First-principles data

formula & system & method & remark & net spin moment (charge state +1) [μB] & largest Hirshfeld spin of one atom, on N (charge state +1) [μB] \\
\hline
O vacancy with added NH near the interface of SiO2 on the polar faces of 4H-SiC & depth 0.7 Å in a-SiO2 from interface 2, on C-face 4H-SiC (000-1) & DFT-HSE06 & one site in one model & 1 & 0.39 \\